First-principles data

Compound & Space group & Case & Functional & Remark & γ$_{surf}$ [J/m^2] \\
\hline
TiFeCo2 & Fm-3m & (211) surface & DFT (r2SCAN) & - & 2.80 \\
AgIn$_{4}$Zn(110) surface & I422 & - & DFT (r2SCAN) & - & 0.48 \\
FeCrO2(OH)2 & R3m & (10-17) surface & r2SCAN+rVV10 & may be polar & 1.16 \\
BC$_{2}$ClF$_{12}$O$_{2}$(1$\bar{1}$0) surface & P1 & - & r2SCAN+rVV10 & - & 0.09 \\
Al$_{11}$Cu$_{4}$Mn$_{13}$Te$_{32}$(001) surface & P$\bar{4}$ & - & r2SCAN+rVV10 & - & 0.61 \\
CaFeO$_{3}$(001) surface & Pnma & - & DFT (r2SCAN) & - & 1.05 \\
LaGa2 & P6/mmm & (10-11) surface & DFT (r2SCAN) & - & 0.99 \\
Ir$_{2}$O$_{12}$Rb$_{2}$TiW(011) surface & Cm & - & DFT (r2SCAN) & - & 0.67 \\
As$_{4}$CdIn$_{2}$Si(101) surface & I$\bar{4}$2m & - & r2SCAN+rVV10 & - & 0.87 \\
Cl$_{6}$In$_{3}$K(101) surface & Pmc2$_{1}$ & - & r2SCAN+rVV10 & perhaps lowered by a distortion & 0.08 \\
double perovskite MoO$_{6}$Sr$_{2}$V(111) surface & - & - & DFT (r2SCAN) & - & 1.62 \\
GaHLi$_{3}$(100) surface & Pm$\bar{3}$m & - & DFT (r2SCAN) & - & 0.60 \\
O$_{12}$Sb$_{5}$Y$_{3}$(211) surface & I$\bar{4}$3m & - & DFT (r2SCAN) & - & 0.88 \\
B3 OZn(110) surface & - & - & DFT (r2SCAN) & - & 1.15 \\
(301)-oriented Tb$_{2}$InGe$_{2}$ surface & P4/mbm & - & DFT (r2SCAN) & - & 0.97 \\
Mo6IrGe & Pm-3 & (211) surface & DFT (r2SCAN) & - & 2.83 \\
B20 CoSi(110) surface & P2$_{1}$3 & spin-unpolarized & DFT (r2SCAN) & - & 2.17 \\
BeCr$_{2}$S$_{4}$(111) surface & Fd$\bar{3}$m & - & DFT (r2SCAN) & - & 1.04 \\
Cd$_{5}$Li$_{6}$Sb$_{4}$Sn(310) surface & I$\bar{4}$ & - & DFT (r2SCAN) & - & 0.53 \\
Cs$_{2}$K$_{3}$O(103) surface & Immm & - & DFT-PBEsol & perhaps lowered by a distortion & 0.07 \\
HfO$_{6}$Ra$_{2}$Ti(100) surface & Fm$\bar{3}$m & - & DFT (r2SCAN) & - & 1.08 \\
Ca2SnO4 & P-62m & (10-10) surface & DFT (r2SCAN) & - & 1.01 \\
O$_{6}$Ta$_{2}$Yb(201) surface & Pnma & - & DFT (r2SCAN) & - & 1.11 \\
SiO(SO3) & Pnma & (001) surface & r2SCAN+rVV10 & - & 0.30 \\
Mg2BeN2 & R-3m & (10-10) surface & DFT (r2SCAN) & - & 1.28 \\
Ba$_{6}$O$_{21}$TaTlZr$_{6}$(21$\bar{3}$1) surface & R$\bar{3}$ & - & DFT (r2SCAN) & - & 1.12 \\
CuGa$_{4}$Sc(101) surface & I4/mmm & - & DFT-PBEsol & - & 1.15 \\
BaBiHMg(103) surface & P4/nmm & - & DFT (r2SCAN) & may be polar & 0.60 \\
Cs$_{2}$Hf$_{7}$O$_{15}$(110) surface & C2/m & - & DFT (r2SCAN) & - & 0.88 \\
Na$_{5}$Sb(111) surface & Pmmn & - & DFT (r2SCAN) & - & 0.19 \\
CS$_{2}$(112) surface & Cmce & - & r2SCAN+rVV10 & - & 0.11 \\
GaInK$_{2}$Sn$_{4}$(001) surface & P2$_{1}$2$_{1}$2$_{1}$ & - & r2SCAN+rVV10 & - & 0.58 \\